Calculated properties

- ZB indium phosphide, -1.5% equibiaxial strain in (001): PBE+D3(BJ) lowest Γ-point phonon frequency excluding acoustic modes (imaginary reported as negative) 299.9 cm-1
- K2NbCl3Br3 (R3m, no. 160): MACE-MPA-0 (machine-learned potential) lowest Γ-point phonon frequency excluding acoustic modes (imaginary reported as negative) -27.97 cm-1
- zinc-blende indium arsenide (F-43m, no. 216), uniaxial strain ε = +1.5% along [111]: r²SCAN+D4 lowest Γ-point phonon frequency excluding acoustic modes (imaginary reported as negative) 208.5 cm-1
- rutile TiO2 (P42/mnm): GFN1-xTB (tight binding) lowest Γ-point phonon frequency excluding acoustic modes (imaginary reported as negative) -175.0 cm-1
- BaGeZr2O6 (Pmm2): PBEsol lowest Γ-point phonon frequency excluding acoustic modes (imaginary reported as negative) -157.0 cm-1, one-third of the trace of the high-frequency dielectric tensor 5.193, static refractive index n(0) averaged over directions 2.279
- Li2AlInI6 (Fm-3m, no. 225): PET-OMat-S (machine-learned potential) lowest Γ-point phonon frequency excluding acoustic modes (imaginary reported as negative) -159.9 cm-1
- anatase-type zirconia, uniaxial strain ε = +1% along [001]: PBEsol lowest Γ-point phonon frequency excluding acoustic modes (imaginary reported as negative) 122.9 cm-1, one-third of the trace of the high-frequency dielectric tensor 4.473, static refractive index n(0) averaged over directions 2.115, birefringence (n_e − n_o) -0.048; vs measured: unstrained ZrO2 (phase not stated): electronic permittivity = 4.8 (refractive index squared), refractive index = 2.19 (average index), size of the birefringence = 0.07
- Pb2SSe (C2/m): LDA lowest Γ-point phonon frequency excluding acoustic modes (imaginary reported as negative) 35.30 cm-1
- AlB4N3P2 (Cm, no. 8): GFN1-xTB (tight binding) lowest Γ-point phonon frequency excluding acoustic modes (imaginary reported as negative) -219.7 cm-1
- titanium ditelluride, free-standing 2D crystal: LDA lowest Γ-point phonon frequency excluding acoustic modes (imaginary reported as negative) 97.41 cm-1
- GeC3O8 (C2, no. 5): SevenNet-l3i5 (machine-learned potential) lowest Γ-point phonon frequency excluding acoustic modes (imaginary reported as negative) 106.9 cm-1
- Sc3InAl2N6 (P4mm), +1.6% biaxial strain in the (001) plane, other dimensions held: PBE lowest Γ-point phonon frequency excluding acoustic modes (imaginary reported as negative) -169.8 cm-1